Q: What does r2SCAN + SOC give for holes in TlSe-type InGaSe2 in I4/mcm (remark: The undoped crystal's own electrons and holes change the coefficient by 10 μV/K or more up to 10²⁰ per cm³ at 300 K, up to 10²⁰ at 600 K and up to 10²⁰ at 900 K, and the second set's often at heavier doping and lower temperature too. Those values hang on the overlap, and on giving electrons and holes the same relaxation time. r2SCAN can close a real gap. HSE06 gives these bands a gap of 0.10 eV)?
A: The largest ratio of power factor to scattering time at room temperature is 6.0 ×10¹⁰ W/(m K² s), the largest ratio of power factor to scattering time at 600 K is 13 ×10¹⁰ W/(m K² s) and the largest ratio of power factor to scattering time at 900 K is 20 ×10¹⁰ W/(m K² s).